First-principles data

Within GGA-PBEsol, rock-salt AgBr (Fm-3m) (+1% biaxial strain in the (111) plane, other dimensions held) is found to have an energy relative to the unstrained cell of 1.512 meV/atom and a mean in-plane stress, positive in tension of 1.038 GPa. Within PET-MAD-S 1.6+D3(BJ) (machine-learned potential), SnPI (Cm) (shear strain of +1.12% between the [010] and [001] directions) is found to have an energy relative to the unstrained cell of 0.172 meV/atom and a shear stress of 0.210 GPa. Within GGA-PBEsol, SbVSe2Te2 (P2/m) (+2% biaxial strain in the (100) plane) (remark: doubtful) is found to have an energy relative to the unstrained cell of 5.756 meV/atom. CaZrO3 (Cm) ((010) plane strained biaxially by -2.4%) was studied in GGA-PBE, where its energy relative to the unstrained cell equals 8.138 meV/atom and its mean in-plane stress, positive in tension equals -4.369 GPa. Within Vashishta (force field), orthorhombic tridymite (SiO2) (C2221) (+1.5% uniaxial strain along [010]) is found to have an energy relative to the unstrained cell of 0.521 meV/atom and a uniaxial stress, positive in tension of 0.799 GPa. Within rigid-ion Morse (force field), ordered Ge0.5Si0.5O2 (Cmmm) ((001) plane strained biaxially by -0.8%) is found to have an energy relative to the unstrained cell of 1.751 meV/atom and a mean in-plane stress, positive in tension of -4.017 GPa. Ag3AuIn4N4I4 (C2) (uniaxial strain ε = -1.2% along [010]) was studied in GGA-PBEsol, where its energy relative to the unstrained cell equals 0.475 meV/atom and its uniaxial stress, positive in tension equals -0.547 GPa. Within LDA, theta-Al2O3 (C2/m) (-3% biaxial strain in the (001) plane) is found to have an energy relative to the unstrained cell of 16.28 meV/atom and a mean in-plane stress, positive in tension of -8.023 GPa. ordered Sn0.875Si0.125 (P3m1) ((0001) plane strained biaxially by -0.75%) was studied in r²SCAN, where its energy relative to the unstrained cell equals 1.276 meV/atom and its mean in-plane stress, positive in tension equals -0.827 GPa. Within PET-OMat-S (machine-learned potential), BaMg14Ga (Amm2) ((010) plane strained biaxially by -1%) is found to have an energy relative to the unstrained cell of 0.889 meV/atom and a mean in-plane stress, positive in tension of -0.573 GPa. ordered Sn0.5Si0.5O2 (Pc) ((001) plane strained biaxially by +3%) was studied in PET-OMAD-S (machine-learned potential), where its energy relative to the unstrained cell equals 2.701 meV/atom and its mean in-plane stress, positive in tension equals 0.876 GPa. Within rev-vdW-DF2, SnGe7Se5Te3 (Pm) (+4.5% (001) biaxial strain, out-of-plane dimension fixed) is found to have an energy relative to the unstrained cell of 25.80 meV/atom and a mean in-plane stress, positive in tension of 3.125 GPa. zinc-blende ZnS (F-43m) (-1.5% biaxial strain in the (001) plane) was studied in GGA-PBE, where its energy relative to the unstrained cell equals 2.300 meV/atom and its mean in-plane stress, positive in tension equals -1.376 GPa. Within MACE-MPA-0 (machine-learned potential), Zr2Rh2BiSb (R3m) (uniaxial strain ε = +0.5% along [0001]) is found to have an energy relative to the unstrained cell of 0.286 meV/atom and a uniaxial stress, positive in tension of 0.846 GPa. ZnGeN2 (R3m) ((0001) plane strained biaxially by +0.8%) was studied in PET-OMAD-S (machine-learned potential), where its energy relative to the unstrained cell equals 1.548 meV/atom and its mean in-plane stress, positive in tension equals 2.700 GPa. MoSiC2 (P6_3mc) (+2% strain along [0001], no Poisson relaxation) was studied in PET-OMat-S (machine-learned potential), where its energy relative to the unstrained cell equals 5.929 meV/atom and its uniaxial stress, positive in tension equals 7.964 GPa. Within PET-MAD-S 1.6 (machine-learned potential), BaPb3 (R-3m) (+2.25% shear strain between [0001] and [11-20]) is found to have an energy relative to the unstrained cell of 0.793 meV/atom and a shear stress of 0.324 GPa. SiGe (Pm) (-0.8% uniaxial strain along [010]) was studied in Tersoff (force field), where its energy relative to the unstrained cell equals 0.589 meV/atom and its uniaxial stress, positive in tension equals -1.125 GPa. ordered Zr0.75Ti0.25N (P4/mmm) (+1.5% (001) biaxial strain, out-of-plane dimension fixed) was studied in PET-MAD-S 1.6 (machine-learned potential), where its energy relative to the unstrained cell equals 9.015 meV/atom and its mean in-plane stress, positive in tension equals 7.977 GPa. ordered Al0.75Ga0.25As (P-43m) ((111) plane strained biaxially by -0.75%) was studied in GGA-PBEsol, where its energy relative to the unstrained cell equals 1.344 meV/atom and its mean in-plane stress, positive in tension equals -1.218 GPa. ordered Ge0.5Si2.5N4 (R-3m) ((0001) plane strained biaxially by -1.5%) was studied in GGA-PBEsol, where its energy relative to the unstrained cell equals 9.796 meV/atom and its mean in-plane stress, positive in tension equals -12.27 GPa. Within Tersoff (force field), ordered Ge0.75Si0.25 (P-4m2) (uniaxial strain ε = +0.75% along [100]) is found to have an energy relative to the unstrained cell of 0.554 meV/atom and a uniaxial stress, positive in tension of 1.083 GPa. Within PET-MAD-S 1.6+D3(BJ) (machine-learned potential), a two-dimensional crystal of ordered WS0.5Se1.5 (in-plane uniaxial ε = +0.8%, ⊥ shortest lattice translation) is found to have an energy relative to the unstrained cell of 0.728 meV/atom and a uniaxial stress, positive in tension of 0.930 N/m. In3Sn2 (Fmmm) (+2.4% biaxial strain in the (001) plane) was studied in GGA-PBEsol (remark: doubtful), where its energy relative to the unstrained cell equals 2.949 meV/atom.